{"compound": "thermal ALD of Rh on Rh(111) from RhH(CO)4, then O2", "system": "doses: 10 Pa for 2 s then 100 Pa for 10 s, with 5 s purges", "method": "a mean-field microkinetic model on RPBE//rev-vdW-DF2 (worse than guessing on published processes)", "remark": "this model missed its lab check; the model has no sink for the precursor's carbon, so any that stays limits growth; unlimited, CVD-like growth from an endless supply of gas", "net growth per cycle (GPC) of Rh at 100 °C [atoms/nm²]": 3200, "net growth per cycle (GPC) of Rh at 200 °C [atoms/nm²]": 160000, "net growth per cycle (GPC) of Rh at 300 °C [atoms/nm²]": 150000}